First-principles data

(001)-oriented orthorhombic YVO<sub>3</sub> surface (Pnma, orthorhombic) by r2SCAN → surface energy γ 1.64 J m⁻²
Sc3Si5 (P-62m), (10-10) surface by PBEsol → surface energy γ 1.23 J m⁻²
(105)-oriented tetragonal BaGaBi<sub>2</sub> surface (I4/mmm, tetragonal) by r2SCAN+rVV10 → surface energy γ 0.53 J m⁻²
(10-11)-oriented rhombohedral YScO<sub>2</sub> surface (R-3m, rhombohedral) by PBEsol → surface energy γ 1.30 J m⁻²
(001)-oriented tetragonal In<sub>2</sub>GeSe surface (I-42d, tetragonal) by r2SCAN+rVV10 → surface energy γ 0.75 J m⁻²
(113)-oriented tetragonal Pd<sub>5</sub>TlAs surface (P4/mmm, tetragonal) by r2SCAN → surface energy γ 1.28 J m⁻²
(211)-oriented tetragonal Al<sub>4</sub>SnSb<sub>2</sub>Te surface (I-42m, tetragonal) by r2SCAN+rVV10 → surface energy γ 0.78 J m⁻²
In16SnGe7Te32 (I-4), (100) surface by r2SCAN (remark: perhaps lowered by a distortion) → surface energy γ 0.25 J m⁻²